With r²SCAN+rVV10, we obtain for one Re atom on free-standing monolayer h-BN with a four-atom hole (one N and its three neighbours) (remark: this method missed its lab check) an energy relative to bulk Re (at its deepest site) of -2.25 eV and an energy relative to an adatom on the pristine sheet (at its deepest site) of -9.99 eV.
With rev-vdW-DF2, we obtain for OH on Se's site in free-standing monolayer InSe (remark: such values missed their lab check) a transition level above valence band (+1/0) of 0.99 eV, a transition level below conduction band (+1/0) of 0.47 eV, a transition level relative to the vacuum level (+1/0) of -5.17 eV, a transition level above valence band (0/-1) of 1.69 eV, a transition level below conduction band (0/-1) of -0.23 eV and a transition level relative to the vacuum level (0/-1) of -4.47 eV.